First-principles data

| formula | symmetry | functional | C33 [GPa] | C44 [GPa] | Poisson's ratio from the Hill-averaged bulk and shear moduli |
|---|---|---|---|---|---|
| trigonal Ca2SbI | #156 | PBEsol | 51.29 | 0.51 | 0.416 |